Simulation summary

DFT-r2SCAN run on Hf₂Ge (No. 140) finished: formation energy = -0.72 eV/atom
DFT-r2SCAN run on CdLaO (No. 129) finished: net magnetic moment = 0.00 μB/atom
r2SCAN+DMFT at 600 K with J = 1 eV and a fixed double counting run on RhFe₄Ge (No. 123), j: 1.0, double counting: fixed, bands: r2scan, kelvin: 600 finished: resistivity's change with a tenth of the assumed scattering rate = 4 %, paramagnet's power factor at 600 K by DMFT = 0.4 μW/(cm K²), paramagnet's electronic thermal conductivity at 600 K by DMFT = 11.9 W/(m K)
DFT-r2SCAN run on FeZrSb (No. 216) finished: formation energy = -0.42 eV/atom
DFT-r2SCAN run on HfZrSb (Pnma), (210) surface finished: work function = 3.98 eV
DFT-r2SCAN run on V₂Mg₄O₉ (No. 165) finished: formation energy = -2.79 eV/atom
DFT-r2SCAN run on Ti₂Pb₃O₇ (No. 36) finished: formation energy = -2.28 eV/atom
DFT-r2SCAN run on full-Heusler TiFe₂Si finished: share of the positive part of the expansion at 300 K that modes with a negative Grüneisen parameter cancel, by r2SCAN = 0.00 %, mean linear thermal expansion at 300 K in the full quasi-harmonic approximation by r2SCAN = 6.7 10⁻⁶/K, thermal pressure coefficient with every mode excited by r2SCAN = 5.71 MPa/K
DFT-r2SCAN run on Hf₂CN₄ (No. 164) finished: density = 8.21 g/cm³, energy above competing phases = -41 meV/atom, cohesive energy = 6.94 eV/atom
DFT-r2SCAN run on Rh₃Ru₂FeTi₂B₂ (No. 55) (remark: the magnetic order is undecided) finished: largest atomic moment = 3.39 μB, magnetisation = 0.42 T, size of the spin polarisation at Fermi level = 33 %, lead of parallel spins over the best other order = 3 meV per magnetic atom; vs observed: Rh3Ru2FeTi2B2 (P4/mbm): saturation moment per atom 0.22 μB (5 K, at 7 T)
r2SCAN+rVV10 run on stannic selenide(103) slab (No. 122) finished: surface energy = 0.53 J/m2
r2SCAN+rVV10 run on La₃TeS₂(10-12) slab (No. 164) finished: surface energy = 0.70 J/m2
DFT-r2SCAN run on Sc₅As₄S (No. 71) finished: least plasma energy over polarisations = 3.41 eV, ratio of the second-greatest to the greatest of the three principal plasma energies = 0.96, share of sunlight that a flat surface absorbs = 60 %, transmittance of daylight through a film 200 nm thick = 0.00 %, plasmonic quality −ε1/ε2 at 555 nm = 0.00, reflectance at 555 nm = 39 %
r2SCAN+rVV10 run on BiAs₂Te₃ (No. 164) (remark: only rough, in a semimetal) finished: ratio of the second-greatest to the greatest of the three principal plasma energies = 1
DFT-r2SCAN run on Ag₁₀Si₄O₁₃ (No. 2) finished: net magnetic moment = 0.00 μB/atom
DFT-r2SCAN run on Al₄Zr₃C₆ (No. 166) finished: shear modulus = 143 GPa, Young's modulus = 346 GPa
DFT-HSE06 run on Hg₂AgBSe₄ (No. 82) finished: net magnetic moment = 0.00 μB/atom
r2SCAN+U+rVV10 run on orthorhombic indium(II) sulfide finished: shear modulus = 22 GPa, Young's modulus = 54 GPa
vdW-DF-cx run on Tl₃Ca₇O₂ (No. 65) finished: density = 5.59 g/cm³, energy above competing phases = 8 meV/atom, states at Fermi level = 0.36 per eV per atom
DFT-r2SCAN run on Ag2ZnAl (Pmm2) finished: formation energy = -0.02 eV/atom
DFT-r2SCAN run on Ni₁₅Mn₂Y₂ (No. 166) finished: density = 8.12 g/cm³, energy above competing phases = 40 meV/atom, cohesive energy = 4.67 eV/atom, states at Fermi level = 0.83 per eV per atom
DFT-r2SCAN run on Al₂Ga₂La (No. 139) finished: resistivity at 300 K of a square wire 8 nm wide in r2SCAN, with any correction for spin-orbit coupling = 27.7 μΩ cm, Drude lifetime of the electrons at 300 K in r2SCAN, with any correction for spin-orbit coupling = 8.5 fs, phonon-limited resistivity at 77 K by Ziman's formula = 3.41 μΩ cm, plasma energy in r2SCAN, with any correction for spin-orbit coupling = 5.28 eV, rise of the phonon-limited resistivity with temperature at 300 K in r2SCAN, with any correction for spin-orbit coupling = 0.362 % per K, ratio of the highest to the lowest resistivity by direction in r2SCAN, with any correction for spin-orbit coupling = 1.57
r2SCAN with the gap of HSE06, with independent particles run on Mg₂Si₂As₃P (No. 5) finished: film's extinction coefficient k at 365 nm = 1.19, film's refractive index n at 365 nm = 4.22
DFT-r2SCAN run on AuCo₂Dy₅ (No. 140) finished: bulk modulus = 67 GPa
DFT-r2SCAN run on Sc₂Sr₂Ge₂O (No. 139) finished: volume = 22.6 Å³/atom
PBEsol, for the best-conducting or the mean polarisation run on W₁₁Ta₅ (No. 6), wavelength: 633, thickness: 10 (remark: above a zero of ε1 at 2.28 eV that is too damped to count) finished: energy of the lowest plasmon for the best-conducting or the mean polarisation = 23.87 eV
r2SCAN+rVV10 run on Pt₃Te₈ (No. 148) finished: volume = 25.1 Å³/atom
r2SCAN+rVV10 run on HfZnAl2 (P4/mmm) finished: net magnetic moment = 0.00 μB/atom
rev-vdW-DF2 run on orthorhombic GeS (Pnma) finished: formation energy = -0.34 eV/atom; vs observed: formation enthalpy -69 kJ/mol (orthorhombic)
r2SCAN, from the Fermi surface run on Ca5Hg3 (I4/mcm) finished: mean plasma frequency = 2.84 eV
DFT-r2SCAN run on GaScO₃ (No. 194) finished: shear modulus = 93 GPa, Young's modulus = 242 GPa
DFT-r2SCAN run on PtIn6Ga2O8 (Fm-3m) finished: shear modulus = 59 GPa, Young's modulus = 157 GPa